First-principles data

[rev-vdW-DF2] HCl adsorbed at the bare (110) facet of IrO2, coverage 0.83 per nm², reacted: split into Cl (on Ir) and H (on O), 1 Cl-H bond opened (remark: the thin slab distorts): shortest bond from adsorbate Cl to surface Ir = 2.31 Å